Simulation summary

r2SCAN run on LiMoO₂(PO₄) (Pbcn, No. 60) finished: formation enthalpy = -2.29 eV per atom